Simulation summary

| Compound | Symmetry | System | Theory | Remark | Lowest principal value of the elastic dipole difference, saddle point minus orientation-averaged ground state (positive = expansive) [eV] | Intermediate principal component of the activation elastic dipole, saddle point minus orientation-averaged ground state (positive if it expands the crystal) [eV] | Highest principal value of the activation elastic dipole tensor (saddle point minus orientation-averaged ground state, positive for expansion) [eV] |
|---|---|---|---|---|---|---|---|
| θ-Al2O3 | C2/m | Sc migration by the vacancy mechanism, path: the lowest for long-range travel along one line, on Al's site, paired with a vacancy of Al, charge -3 | HSE06 | a rival form or path lies close; not checked against measurements | -12.9 | 8.6 | 10.5 |
| bixbyite indium(III) oxide | Ia-3, cubic | vanadium hopping between interstitial positions, path: the lowest for long-range travel, charge +3 | r²SCAN | the supercell may bias an open shell's anisotropy; not checked against measurements | -3.7 | 9.4 | 15.1 |
| CuAu-I ordered In0.5Ga0.5As | P-4m2, tetragonal | Br hopping between interstitial positions, an ordered alloy, path: the lowest for long-range travel within one plane, charge -1 | HSE06 | not checked against measurements | -3.1 | 0.6 | 12.0 |
| α-quartz germania | - | diffusion of the C_O-V_O complex, path: the lowest for long-range travel along one line, charge -2 | PBEsol | a rival form or path lies close; not checked against measurements | -7.8 | 4.7 | 9.4 |
| rhombohedral perovskite LAO | - | vanadium hopping between interstitial positions, path: the lowest for long-range travel along one line, charge +2 | HSE06 | rough, as the host's stress is far from linear; a rival form or path lies close; the supercell may bias an open shell's anisotropy; not checked against measurements | -10.8 | -6.9 | 23.8 |
| zinc-blende boron nitride | - | diffusion of the S_N-V_N complex, path: the lowest for long-range travel, charge +2 | r²SCAN | the pair may not be bound; not checked against measurements | -11.4 | 1.3 | 36.1 |
| diamond (carbon) | - | diffusion of the Se_C-V_C complex, path: the lowest for long-range travel, charge 0 | PBEsol | depends on the cell's size; a rival form or path lies close; the same calculation in r2SCAN missed its lab check | -22.6 | 22.8 | 37.3 |
| monoclinic zirconium dioxide | - | S hopping between interstitial positions, path: the lowest for long-range travel within one plane, charge +2 | HSE06 | a rival form or path lies close; not checked against measurements | 4.4 | 15.4 | 23.7 |
| body-centered cubic tantalum metal | - | diffusion of the Cr_Ta-V_Ta complex, path: the lowest for long-range travel | PBEsol | this method missed its lab check | 2.9 | 2.9 | 3.8 |
| zircon (ZrSiO4) | - | Pt hopping between interstitial positions, path: the lowest for long-range travel along one line, charge 0 | r²SCAN | a rival form or path lies close; not checked against measurements | 0.1 | 1.6 | 6.5 |
| cubic yttria | - | Sn hopping between interstitial positions, path: the lowest for long-range travel, charge +4 | PBEsol | not checked against measurements | -8.4 | 8.2 | 21.2 |
| 3C-SiC | F-43m | Sb migration by the vacancy mechanism, path: the lowest for long-range travel, on Si's site, paired with a vacancy of Si, charge 0 | PBEsol | not checked against measurements | -0.5 | 16.8 | 27.1 |
| cubic BAs | F-43m | Ta migration by the interstitial mechanism, path: the lowest for long-range travel, charge +1 | PBEsol | not checked against measurements | -9.4 | -0.4 | 15.8 |
| hafnon (hafnium orthosilicate) | - | Pd hopping between interstitial positions, path: the lowest for long-range travel along one line, charge +2 | PBEsol | not checked against measurements | -3.2 | 1.1 | 1.8 |